Calculated properties

In₂CS (112̄0) in R3m, 9.6 Å film
functional: DFT (r2SCAN)
calculated direct band gap: 0.482 eV

zinc-blende GaAs in F-43m, (110) surface, 16.0 Å film
functional: MS2
calculated direct band gap: 1.224 eV
observed: bulk GaAs (F-43m): band gap = 1.42 eV (300 K, bulk)